First-principles data

compound; case; theory; remark; result
α-SiO2 (quartz) (10-10) with 7.6 vicinal Si–OH per nm²; etch step (*O)3Si(OH) + HF(g) + HF(g) → (*O)2SiF(OH) + *OH + HF(g) (HF breaking the Si-O back bond, with a second HF as the proton's relay), 1.31 nm² cell; r²SCAN+rVV10; -; "HOMO level of the slab before the etch step (E_vac = 0) -8.50 eV; LUMO level of the slab before the etch step (E_vac = 0) -2.06 eV; E_HOMO of the reacted slab (E_vac = 0, any gas product removed) -8.36 eV; position of the slab's lowest empty electronic level after the step and loss of any gaseous product (vacuum level set to zero) -1.97 eV"
amorphous Si3N4 with 4.3 NH2 and 4.3 NH per nm²; "etch step (*N)SiF3 + HCl(g) → *NH + SiClF3(g) (HCl breaking the last Si-N back bond; once the site has reacted with 2 HF), at the Si that starts bonded to F at 1.57, F at 1.58, F at 1.59 and N at 1.68 Å, whose 1.68 Å bond breaks, 1.16 nm² cell"; r²SCAN+rVV10; "its edge-sharing tetrahedra may be unusually reactive; one patch of a glass that a learned potential made; one site of one small amorphous model; the reference surface relaxed to a lower form; the surface is metastable, as it has a lower form"; "E_HOMO of the reacted slab (E_vac = 0, any gas product removed) -4.53 eV; position of the slab's lowest empty electronic level after the step and loss of any gaseous product (vacuum level set to zero) -0.73 eV; change in outward dipole moment per cell after the reaction step and removal of any gaseous product, relative to the surface before the step 0.36 e Å"
clean InP(001)-(2×4) mixed-dimer reconstruction; "reaction GeH4(g) → GeH3* + H* (dissociative adsorption; GeH3 goes to the In atom and H to the P atom) at the two atoms of one dimer (bare In and bare P), 2.77 nm² cell"; r²SCAN+rVV10; its k-points omit Γ, so the gap may be too wide; "E_HOMO (slab, vs. vacuum, before reaction) -4.67 eV; vacuum-aligned lowest empty level of the slab before the surface reaction -3.30 eV"
Si0.5Ge0.5(100)-(2×1), with one H on each dimer atom; "etch step (*Si)2SiH2 → the surface without it + SiH2(g) (SiH2 leaving; once the site has reacted with 1 H2), at the Si that starts bonded to H at 1.49, H at 1.49, Si at 2.35 and Si at 2.35 Å, whose 2.35 Å bond breaks, 1.22 nm² cell"; r²SCAN+rVV10; "its k-points omit Γ, so the gap may be too wide; one random arrangement of the alloy"; "HOMO level of the slab before the etch step (E_vac = 0) -5.07 eV; LUMO level of the slab before the etch step (E_vac = 0) -3.31 eV; E_HOMO of the reacted slab (E_vac = 0, any gas product removed) -5.16 eV; position of the slab's lowest empty electronic level after the step and loss of any gaseous product (vacuum level set to zero) -4.37 eV"
H/Si(110) at a coverage of one H on every top-layer Si atom; etch step (*Si)(*SiH)2Si• + HF(g) → (*Si)(*SiH)2SiF + H(g) (the dangling bond taking F from HF), 1.25 nm² cell; r²SCAN+rVV10; its k-points omit Γ, so the gap may be too wide; "HOMO level of the slab before the etch step (E_vac = 0) -5.07 eV; LUMO level of the slab before the etch step (E_vac = 0) -3.86 eV; E_HOMO of the reacted slab (E_vac = 0, any gas product removed) -5.45 eV; position of the slab's lowest empty electronic level after the step and loss of any gaseous product (vacuum level set to zero) -3.37 eV"
clean 2×2-reconstructed AlN(0001) with aluminum adatoms; neutral P atom on N's site, 1.00 nm² cell; r²SCAN+rVV10; "includes a rearrangement of the surface; its k-points omit Γ, so the gap may be too wide"; "highest occupied level of the slab (with P in the fourth atomic layer, relative to vacuum) -4.42 eV; lowest unoccupied level of the slab (with P in the fourth atomic layer, relative to vacuum) -3.04 eV; highest occupied level of the slab (with P in the sixth atomic layer, relative to vacuum) -4.48 eV; lowest unoccupied level of the slab (with P in the sixth atomic layer, relative to vacuum) -3.00 eV"
dimerized Ge(100)-(2×1) with one terminal Ge-H bond per dimer atom; "etch step (*Ge)2GeH2 + H(g) → (*Ge)GeH3 + *Ge• (H• breaking the Ge-Ge back bond; once the site has reacted with 1 H2), 1.28 nm² cell"; r²SCAN+rVV10; its k-points omit Γ, so the gap may be too wide; "HOMO level of the slab before the etch step (E_vac = 0) -4.93 eV; LUMO level of the slab before the etch step (E_vac = 0) -3.45 eV"
hydroxylated monoclinic-phase HfO2(-111) at 2.3 terminal plus 2.3 bridging OH per nm²; reaction O-H* + GeF4 → O-GeF3* + HF (first ligand exchange), 1.31 nm² cell; r²SCAN+rVV10; -; "post-reaction HOMO level of the slab relative to E_vac (any gaseous by-product removed) -7.61 eV; slab ε_LUMO referenced to the vacuum level (after the step, any evolved gas removed) -2.81 eV; change in outward dipole moment per cell from the pre-reaction to the post-reaction surface (any gaseous product removed) -0.42 e Å"
bare GaAs(110); etch step CHF3(g) → CHF2 (on 1 As) + F (on 1 Ga) (CHF3 breaking its C-F bond), 1.35 nm² cell; r²SCAN+rVV10; its k-points omit Γ, so the gap may be too wide; "HOMO level of the slab before the etch step (E_vac = 0) -5.54 eV; LUMO level of the slab before the etch step (E_vac = 0) -3.86 eV"
OH-covered a-InGaZnO4 with 6.9 OH sites per nm²; reaction O-H* + SnCl4 → O-SnCl3* + HCl (first ligand exchange), 1.16 nm² cell; r²SCAN+rVV10; "one patch of a glass that a learned potential made; other bonds change too"; "post-reaction HOMO level of the slab relative to E_vac (any gaseous by-product removed) -6.90 eV; slab ε_LUMO referenced to the vacuum level (after the step, any evolved gas removed) -5.16 eV; change in outward dipole moment per cell from the pre-reaction to the post-reaction surface (any gaseous product removed) -0.78 e Å"
(-111) surface of monoclinic ZrO2, hydroxylated with 4.5 bridging OH per nm²; reaction O-H* + Zr(OtBu)4 → O-Zr(OtBu)3* + tBuOH (first ligand exchange), 1.33 nm² cell; r²SCAN+rVV10; -; "post-reaction HOMO level of the slab relative to E_vac (any gaseous by-product removed) -5.62 eV; slab ε_LUMO referenced to the vacuum level (after the step, any evolved gas removed) -1.31 eV; change in outward dipole moment per cell from the pre-reaction to the post-reaction surface (any gaseous product removed) 0.59 e Å"
fluorinated rutile SnO2(110), with 4.7 terminal F and 4.7 bridging F per nm²; etch step *SnF2 + *O + HF(g) + HF(g) → *SnF2-F + *O-H + HF(g) (HF splitting its H-F bond over SnF2 and O, with a second HF as the proton's relay), at a site with one Sn that starts bonded to O at 2.02, O at 2.02, O at 2.03, O at 2.03, F at 2.08 and F at 2.08 Å, 1.29 nm² cell; r²SCAN+rVV10; sensitive to the slab's thickness; "HOMO level of the slab before the etch step (E_vac = 0) -9.97 eV; LUMO level of the slab before the etch step (E_vac = 0) -7.81 eV; change Δp in the outward component of the cell's electric dipole moment from the starting surface to the activated complex -0.02 e Å"